First-principles data

compound & symmetry & method & remark & result \\
\hline
rhombohedral NbMo4 & R-3m, #166 & r2SCAN & - & cell volume per atom 16.0 Å^3/atom \\
tetragonal Rb2KTcO4 & I-4, #82 & LDA & doubtful: it includes the strain energy of another functional's geometry & formation enthalpy -1.82 eV atom⁻¹ \\
rhombohedral NaAuICl & R3m, #160 & r2SCAN & - & formation enthalpy -0.98 eV atom⁻¹ \\
orthorhombic Ba2PtAu & Amm2, #38 & r2SCAN & doubtful: two programs disagree under PBEsol & unit-cell edge length b 4.432 angstrom; longest Pt–X distance (X = first-shell neighbor) 3.402 angstrom \\